DFT results

clean AlN(10-10) slab, Sn atom (in C4H12N2Sn; bonded to 2 N, and to N of the surface) of reacted Sn(NMe2)4 (split into C4H12N2Sn (on Al and N), C2H6N (on Al and N) and C2H6N (on Al)), adsorbed at an areal density of 0.59/nm² / r2SCAN ΔSCF on r2SCAN+rVV10 geometries (remark: its lab check passed, but had no case like this; its calibration, in a metal, may not carry over; other products may be lower) / core-level Sn 3d5/2 binding energy (from the vacuum level of the adsorbate-free surface, calibrated to one measured line): 490.17 eV
wurtzite ZnO(10-10) hydroxylated to 3.0 terminal and 3.0 bridging OH plus 3.0 adsorbed H2O per nm², Sn atom (in C6H18N3Sn; bonded to 3 N, and to 2 O of the surface) of the adsorbed product of the step O-H* + Sn(NMe2)4 → O-Sn(NMe2)3* + HNMe2, adsorbed at an areal density of 0.75/nm² / PBEsol ΔSCF on r2SCAN+rVV10 geometries (remark: its lab check passed, but had no case like this; its calibration, in a metal, may not carry over; the product may have lower forms) / core-level Sn 3d5/2 binding energy (from the vacuum level of the adsorbate-free surface, calibrated to one measured line): 490.76 eV
clean TiN(100) slab, Sn atom (bonded to 4 Cl) of intact adsorbed SnCl4, adsorbed at an areal density of 0.86/nm² / r2SCAN ΔSCF on r2SCAN+rVV10 geometries (remark: its lab check passed, but had no case like this; its calibration, in a metal, may not carry over) / core-level Sn 3d5/2 binding energy (from the Fermi level, calibrated to one measured line): 487.01 eV